Simulation summary

Crystal & Space group & Case & Theory & Remark & Quadrupole coupling constant C$_Q$(²⁷Al) [MHz] & Site spin magnetisation (Voronoi-cell integration) [electrons] \\
\hline
α-Al2O3 & R-3c & La on Al's site next to interstitial Cu, charge +3, spin 1, about C1 symmetry, nucleus: Al with 6 O at 1.80 to 1.98 Å and 1 Cu at 2.27 Å, 2.27 Å from the atom with the most spin & DD-PBE0 on HSE06 geometries & - & -1.00 & -0.007 \\
wurtzite aluminum nitride & P6$_3$mc, hexagonal & O$_{\mathrm{N}}$–Y$_{\mathrm{Al}}$, charge 0, spin 1/2, about C1 symmetry, nucleus: Al with 3 N at 1.90 to 1.92 Å and 1 O at 2.01 Å, with the most spin & PBEsol on HSE06 geometries & this charge is never the stable one & 9.25 & 0.210 \\